DFT results

HNO3 on an otherwise clean Cu(111) surface, undissociated, 1.14 molecules/nm²
functional: r²SCAN+rVV10
remark: at best metastable, as a reacted form is lower in r2SCAN+rVV10
shortest bond from adsorbate O to surface Cu: 1.95 Å
shortest bond from adsorbate N to surface Cu: 1.96 Å
largest Δr(N–O) upon adsorption: 0.340 Å
largest Δr(O–H) upon adsorption: 0.005 Å